{"formula": "silicon", "case": "Sn_{Si}-Hᵢ, charge 0, spin 1/2, about C3v symmetry, nucleus: Sn with 4 Si at 2.55 to 2.83 Å, part of the defect and with the most spin", "xc": "DD-PBE0 on HSE06 geometries", "remark": "this charge is never the stable one; sensitive to the k-mesh", "Voronoi atomic spin population ρ [electrons]": 0.240}
{"formula": "4H-silicon carbide", "sg": "P6₃mc, no. 186", "case": "O_{C}-Fᵢ, 4H polytype, charge 0, spin 1/2, on the quasi-cubic site of C, about Cs symmetry, nucleus: F with 2 Si at 1.67 to 1.98 Å, part of the defect, 1.98 Å from the atom with the most spin", "xc": "PBEsol on HSE06 geometries", "Voronoi atomic spin population ρ [electrons]": 0.020}